DFT results

* Sn₂Zr₃Se₈ (space group C2/m), point defect Sn_Zr, Wyckoff position 2a (0, 0, 0): r2SCAN+rVV10 with HSE06 band edges (remark: further charges may be stable) E(0/2-) - E_VBM 0.61 eV, E_CBM - E(0/2-) 0.29 eV
* monoclinic hafnium oxide (space group P2₁/c), (Al_Hf–S_O) defect complex: HSE (remark: Al_Hf–S_O(+7) has rearranged away from the named sites; the host may rearrange around Al_Hf–S_O(+7); Al_Hf–S_O(+7) may not be converged; a level of Al_Hf–S_O may be missing) M_tot (q = +7) 0 Bohr magnetons
* CuInTe2 (space group I-42d), Cu vacancy, in the growth that favours it most: r2SCAN+rVV10 with HSE06 band edges formation energy in the 0 charge state with the Fermi level at the valence band maximum 0.35 eV, formation energy in the -1 charge state with the Fermi level at the valence band maximum 0.39 eV
* PdFeTeO₆ (space group P4₂nm), (100)-oriented surface, outermost layer O, subsurface 2 O: r²SCAN site-projected magnetic moment of the outermost Pd atoms 0.42 Bohr magnetons, site-projected magnetic moment of the outermost Fe atoms 3.53 Bohr magnetons
* Al₂Ba₃N₄ (space group Pnna), (100)-oriented surface, outermost layer 2 Ba, subsurface 2 N and 2 N: r²SCAN (remark: The ionisation energy lies outside the usual range, so it may be wrong) surface energy σ 0.93 J m-2
* GaAs (space group F-43m), He migration by the interstitial mechanism, zinc-blende, charge 0: HSE barrier to long-range migration in three dimensions 0.66 eV
* strontium yttrium tantalate (space group I4/m), (110)-oriented surface, outermost layer O, subsurface 2 Sr, from the bulk band edges: r²SCAN VBM depth below vacuum 4.81 eV
* monoclinic arsenic triselenide (space group P2₁/c): r2SCAN+rVV10 ΔE_hull 0.0 meV/atom, crystal binding energy relative to isolated atoms 2.98 eV/atom, D_calc 4.91 g cm⁻³ [expt.: density = 4.85 g/cm³ (monoclinic, single crystal, 293 K); As2Se3 (phase not stated): cohesive energy = 2.93 eV per atom (heats of formation)]
* (Ag₀.₁₂₅Cu₀.₈₇₅)₂ZnSiS₄ (space group Pc), random alloy: r²SCAN volume per atom 18.3 Å³ per atom
* NaBr·2H₂O (space group P2₁/c), point defect v_O, 4e Wyckoff site, (x, y, z) = (0.21, 0.69, 0.83): r2SCAN+rVV10 with HSE06 band edges (remark: further charges may be stable) E(2+/0) - E_VBM 1.03 eV, E_CBM - E(2+/0) 4.71 eV
* guanajuatite (bismuth selenide), (100)-oriented surface, outermost layer Se, subsurface Bi: r2SCAN+rVV10 surface relaxation Δz of the outer Se atoms (relative to the slab center, outward positive) 0.12 Å
* AgNa₃O₂ (space group Ibam), point defect N_O: r2SCAN with HSE06 band edges full width at half maximum of the emission band at 300 K for hole capture at charge -1 0.39 eV